Calculated properties

[rev-vdW-DF2] β-Si3N4(0001) surface terminated with 6.0 NH2 and 6.0 NH per nm², band of the skeletal bend at C bonded to O and Ru (mixed with the skeletal bend at Ru bonded to six C and N; the higher in wavenumber of 2 such; one mode per cell) at the reacting site after the step Ru(chd)(CO)3 → Ru(chd)(CO)2* + CO (chd = 1,3-cyclohexadiene), 1.5 nm² cell (remark: not checked against measurements; the product may have lower forms; less sure, as it couples to atoms that were held): absolute IR intensity A per cell (E-field perpendicular to the surface) = 0.2 km/mol
[DFT (PBEsol)] amorphous InGaZnO4 surface model (OH coverage = 6.9 nm⁻²), band of the O-H stretch of hydrogen-bonded OH bonded to Al and In (one mode per cell) at the reacting site after the step O-AlCl2* + H2O → O-AlCl(OH)* + HCl (earlier: AlCl3 monomer binds at O-H and loses Cl as HCl), 1.2 nm² cell (remark: not checked against measurements; one small patch, and a learned potential made the glass; the product may have lower forms; rough, from few k-points): per-cell infrared absorption intensity summed over x and y in the surface plane = 950 km/mol
[DFT (PBEsol)] α-cristobalite SiO2(101) with 4.9 single silanols per nm², band of the antisymmetric C-H stretch of CH3 bonded to Al (6 modes per cell) at the reacting site after the step O-SiMe3* + [AlMe2(OiPr)]2 → O-Al2Me3(OiPr)2* + SiMe4 (earlier: SiMe3(NMe2) binds at O-H and loses NMe2 as HNMe2), 1.6 nm² cell (remark: not checked against measurements; the product may have lower forms; rough, from few k-points): per-cell infrared absorption intensity summed over x and y in the surface plane = 74 km/mol
[DFT (PBEsol)] hydroxylated m-HfO2(001) (7.6 μ-OH per nm²), band of the bend of OH bonded to two Hf (the highest in wavenumber of 4 such; 3 modes per cell) at the reacting site before the step O-H* + (O)2HfCl2* → (O)3HfCl* + HCl (earlier: HfCl4 binds at O-H and loses Cl as HCl, then the grafted group loses Cl as HCl to another O-H; one surface proton had also moved), 1.1 nm² cell (remark: not checked against measurements): absolute IR intensity A per cell (E-field perpendicular to the surface) = 0.4 km/mol
[DFT (PBEsol)] otherwise H-terminated Si(110), band of the bend of GeH bonded to three Si (2 modes per cell) at the reacting site before the step Cl* + H* → HCl(g) (at two top atoms that face each other across a trough (Ge-Cl and Ge-H)), 1.3 nm² cell (remark: not checked against measurements; rough, from few k-points): per-cell infrared absorption intensity summed over x and y in the surface plane = 450 km/mol